Computed values

Formula & Symmetry & Case & Method & Remark & Result \\
\hline
Ag2 Ba1 Ca1 P2 & P3̄m1, no. 164 & - & DFT (r2SCAN) & - & phonon free energy at 50 K 26 meV per atom; phonon free energy at 100 K 20 meV per atom; phonon free energy at 200 K -3 meV per atom; phonon free energy at 298 K -37 meV per atom; phonon free energy at 600 K -187 meV per atom; phonon free energy at 1000 K -444 meV per atom \\
Al1 In2 O6 Sc1 & R3, no. 146 & - & DFT (r2SCAN) & - & root-mean-square displacement of oxygen along the c axis at 298 K 0.074 Å; rms vibrational amplitude of oxygen in a direction perpendicular to c at 298 K 0.068 Å \\
BaRhRuO6 & P312 & at 600 K & DFT (r2SCAN) & - & κph 2.8 W/mK; isotopically pure lattice thermal conductivity 2.8 W/mK; lattice thermal conductivity at a crystallite size of 100 nm 2.6 W/mK; thermal diffusivity of the lattice 1.1 mm²/s; CV 2.60 MJ/(m³ K); anharmonic linewidth/frequency (heat-capacity-weighted, %) 3.6 \\
Ca2 Ga2 H2 O8 Si1 & I4̄2m, no. 121 & - & DFT (r2SCAN) & - & εs 7.5 \\
Cu2 Mg1 Rh4 S8 & R3̄m, no. 166 & holes & HSE06+SOC & - & thermopower at 600 K for a doping level of 1e+18 cm⁻³ 786 μV K⁻¹; thermopower at 600 K for a doping level of 1e+19 cm⁻³ 597 μV K⁻¹; thermopower at 600 K for a doping level of 1e+20 cm⁻³ 398 μV K⁻¹; thermopower at 600 K for a doping level of 1e+21 cm⁻³ 199 μV K⁻¹ \\
Ba1 Cu2 S3 Se1 Sn1 & P1, no. 1 & - & r2SCAN+rVV10 and r2SCAN & - & position of the strongest infrared absorption band 299 cm^-1; IIR of the strongest band 258 km/mol; ΣI_IR 1433 km/mol; highest longitudinal-optic (LO) polar mode frequency 375 cm^-1 \\
Be1 La3 S7 V1 & P6₃, no. 173 & - & DFT (r2SCAN) & without LO-TO splitting & maximum zone-center phonon frequency (no LO-TO splitting) 527 cm^-1 \\
double perovskite Ca₂GaTaO₆ & - & - & hybrid DFT (HSE06) & - & high-frequency dielectric constant ε∞ 3.97; optical index n 1.99; birefringence magnitude 0.014; normal-incidence reflectance below the band gap 0.110; electronic polarizability αe 13.6 Å³ per formula unit \\